Formula  Symmetry  Case  Method  Remark  Result
Sr3Mg4Y  P4/mmm  neutral Sr-on-Y antisite, 32-atom cell  PBEsol  -  electronic DOS in a window of about ±0.4 eV centered on the Fermi energy 0.906 states/eV per atom
LaMoN2  P4/mmm, No. 123  -  SOGGA  -  electronic DOS in a window of about ±0.4 eV centered on the Fermi energy 0.338 states/eV per atom
Y5IrZn4  P4/mmm  -  LDA  doubtful: it includes the strain energy of another functional's geometry  formation energy per atom -0.39 eV atom⁻¹
CrAs2  Cmc21  (010) surface, 5.7 Å film  BLYP+U  doubtful: the cells may be in different spin or electronic states, so their differences needn't come from the stated change  work function φ 4.75 eV
(1 0 0) Zr2PtNi2 surface  P4/mbm, No. 127  10.3 Å slab  LDA  -  electronic DOS in a window of about ±0.2 eV centered on the Fermi energy 0.763 states/eV per atom
(1 0 0) NaAgIn2Te4 surface  I-42m, No. 121  9.6 Å slab  PBEsol  -  CBM depth below vacuum 4.10 eV
(1 0 0) RhCo8 surface  I4/mmm, No. 139  3.7 Å slab  PBEsol+SOC  -  work function φ 4.45 eV
Mn2SnF6  P-31m  (11-20) surface, 5.5 Å film  HSE06  -  total magnetic moment per atom 1.11 μB/atom
AmBi  R-3m  -  BEEF-vdW  -  electronic DOS in a window of about ±0.4 eV centered on the Fermi energy 2.011 states/eV per atom; maximum site-projected spin moment 6.574 Bohr magnetons
Cu2STe  P4mm, No. 99  -  r²SCAN+D3(BJ)  -  lattice parameter a 3.704 Å; c 5.563 Å; ρ 6.239 g cm⁻³; average distance from each atom to its closest neighbor 2.360 Å; mean interlayer d-spacing 5.563 Å
ZrFe4SiGe  Cmmm, No. 65  -  LDA  -  total magnetic moment per atom 0.57 μB/atom
Zn3Hg3Se4Te2  Cm, No. 8  -  r2SCAN  -  formation energy per atom -0.45 eV atom⁻¹
(11-20) VTlF2 surface  R-3m, No. 166  6.5 Å slab  HSE06  -  total magnetic moment per atom 0.75 μB/atom
Cd2Zn6SeSTe6  Cm, No. 8  -  r2SCAN  -  hole eff. mass (directional harmonic avg.) 0.246 m₀; E_mix (ref. CdZn3SeTe3 and CdZn3STe3, both R3m) -0.210 meV/atom
(1 0 0) TaWO4 surface  Pmn2_1, No. 31  5.5 Å slab  r2SCAN  -  surface energy per unit area 1.25 J m⁻²
HfSSe  C2/c, No. 15  2D sheet, 2-layer slab  HSE06+D3  -  cleavage energy Ecl 0.25 J m⁻²